PBEsol ΔSCF on r²SCAN geometries predicts that N on O's site in rutile SnO2 (P42/mnm) (charge -1, atom: Sn with 1 N at 2.01 Å and 5 O at 2.09 to 2.10 Å, 2.0 Å from the defect) (remark: such values missed their lab check, which had only other elements) has a Sn 3d core-level shift (CLS) referenced to the ideal bulk crystal of -0.81 eV. r²SCAN ΔSCF gives a pair made of hafnium-site tin and hafnium-site aluminum in m-hafnium(IV) oxide (charge -1, atom: Sn with 7 O at 2.04 to 2.60 Å, part of the defect) (remark: such values missed their lab check, which had only other elements) a Sn 3d binding energy minus that of tin substituting for hafnium in charge state 0 of -0.11 eV, an initial-state contribution to the Sn 3d core-level shift relative to substitutional Sn on the Hf site in charge state 0 of -0.09 eV and a final-state component of the Sn 3d CLS (vs. Sn_Hf with q = 0) of -0.02 eV. PBEsol ΔSCF on r²SCAN geometries predicts that Sn on Si's site next to Zn on Si's site in diamond cubic Si (Fd-3m) (charge -2, atom: Sn with 1 Zn at 2.52 Å and 3 Si at 2.54 Å, part of the defect) (remark: such values missed their lab check, which had only other elements; one k-point can split like atoms by about 0.3 eV) has a Sn 3d binding energy minus that of tin substituting for silicon in charge state 0 of -1.08 eV.